{"compound": "YCu6Ge2", "space_group": "P4/mmm, #123", "system": "neutral interstitial hydrogen atom (H_i), relative to the pure elements, supercell of 36 atoms", "method": "rMS-RPBEl", "remark": "doubtful: it includes the strain energy of another functional's geometry", "defect formation energy [eV]": 0.40}